Simulation summary

Formula & Symmetry & Case & Method & Remark & Result \\
\hline
amorphous In-Zn-O with In:Zn = 1:3 & - & Zn atom (with a share of the trapped electrons; neighbours O at 1.95, 1.98 and 2.10 Å; nearest metal Zn at 2.51 Å; 1.63 Å from the defect) at an O vacancy (charge 0; the missing O was bonded to 2 In and 2 Zn; nearest metals Zn at 1.6 Å, In at 2.0 Å, Zn at 2.2 Å, In at 2.6 Å and Zn at 2.7 Å) & r²SCAN & such values missed their lab check; a learned potential made the glass; it may ionize in a larger cell & zinc-67 quadrupolar coupling C_Q 14.0 MHz; EFG asymmetry parameter η 0.45 \\
wurtzite GaN & P63mc & interstitial W, net spin 2 μB at charge +2 and 1 μB at charge +1, in a metastable form at charge +2 & HSE06 + one-dimensional multiphonon theory & the carrier changes its orbital on the way; such values missed their lab check badly, and real capture can be far faster & electron-capture cross section of the +2 charge state at 300 K, direct multiphonon process 1.5e-14 cm²; electron-capture cross section of the +2 charge state at 150 K, direct multiphonon process 3e-14 cm²; electron-capture cross section of the +2 charge state at 450 K, direct multiphonon process 1.1e-14 cm²; electron trapping coefficient at 300 K via direct multiphonon emission, trap charge state +2 prior to capture 4e-07 cm³/s; activation energy of the electron capture cross-section near 300 K, charge state +2 -0.02 eV \\